When ZrTa3Si2 [Fmm2] is calculated with r2SCAN meta-GGA, the unit cell dimension a is 5.112 Å, the unit-cell edge length b is 8.936 Å, the lattice parameter c is 8.795 Å, the crystal density is 11.41 g/cm^3 and the average nearest-neighbor distance is 2.633 Å.

We ran r2SCAN meta-GGA on Mo5Ge3 [I4/mcm] and found that its unit cell dimension a is 9.847 Å, its lattice parameter c is 4.958 Å, its crystal density is 9.638 g/cm^3, its average nearest-neighbor distance is 2.555 Å, its shortest bond length from Ge to its first coordination sphere is 2.479 Å and its distance from Ge to its farthest first-shell neighbor is 2.820 Å. Experiment gives it a = 9.837, c = 4.973 Å (W5Si3 type).

We ran r2SCAN meta-GGA on YRuPO [P4/nmm] (-1% biaxial strain in the (001) plane) and found that its unit cell dimension a is 3.925 Å, its lattice parameter c is 8.025 Å, its crystal density is 6.365 g/cm^3, its average nearest-neighbor distance is 2.272 Å, its shortest bond length from Ru to its first coordination sphere is 2.304 Å and its distance from Ru to its farthest first-shell neighbor is 2.304 Å.

When Rb2KAs [P63/mmc] (+0.5% biaxial strain in the (0001) plane) is calculated with HSE06 hybrid DFT, the unit cell dimension a is 5.936 Å, the lattice parameter c is 10.87 Å, the crystal density is 2.853 g/cm^3, the average nearest-neighbor distance is 3.517 Å, the shortest bond length from Rb to its first coordination sphere is 3.608 Å and the distance from Rb to its farthest first-shell neighbor is 3.884 Å.

We ran r²SCAN+D3(BJ) on C7H4Br2Se [P21/m] and found that its unit cell dimension a is 4.027 Å, its unit-cell edge length b is 13.78 Å, its lattice parameter c is 7.242 Å, its crystal density is 2.716 g/cm^3, its average nearest-neighbor distance is 1.321 Å and its conventional-cell β is 95.74 deg.

When RbSbV2O6 [I-42m] (at 9 GPa) is calculated with r2SCAN meta-GGA, the unit cell dimension a is 5.329 Å, the lattice parameter c is 7.690 Å, the crystal density is 6.160 g/cm^3, the average nearest-neighbor distance is 2.031 Å, the shortest bond length from Rb to its first coordination sphere is 2.601 Å and the distance from Rb to its farthest first-shell neighbor is 2.835 Å.

When Si2S3Se [P1] (Cm order) is calculated with HSE06+D3, the unit cell dimension a is 5.638 Å, the unit-cell edge length b is 5.608 Å, the lattice parameter c is 6.505 Å, the crystal density is 2.356 g/cm^3 and the average nearest-neighbor distance is 2.151 Å.

We ran r2SCAN meta-GGA on V2Re7 [P-3m1] and found that its unit cell dimension a is 4.337 Å, its lattice parameter c is 7.959 Å, its crystal density is 18.00 g/cm^3 and its average nearest-neighbor distance is 2.595 Å.